DFT results

r2SCAN gives hcp zinc a bulk modulus of 80 GPa. In the lab, Zn (P63/mmc) shows a bulk modulus of 69.4 GPa.
r2SCAN predicts that cesium tetrafluoroaurate (space group Immm, #71) has a bulk modulus of 22 GPa.